First-principles data

[DFT (LDA)] TiZn5 (Cmmm, no. 65): density of states N(E) averaged over approximately EF ± 0.2 eV = 0.454 states/eV per atom
[r2SCAN+SOC] BeSTe3Zn3 (R3m, no. 160): harmonic mean of the directional hole effective masses = 0.238 m₀